When the Li–H complex (Li_Al–Hᵢ) in wurtzite AlN in P6₃mc (charge 0, spin 1/2, about Cs symmetry, nucleus: N with 3 Al at 1.82 to 1.85 Å and 1 Li at 1.89 Å, 3.41 Å from the atom with the most spin, mean of 2 alike) is calculated with r2SCAN on HSE06 geometries, the e²Qq/h (¹⁴N) is -0.55 MHz and the atomic spin population (Voronoi partitioning) is 0.042 electrons.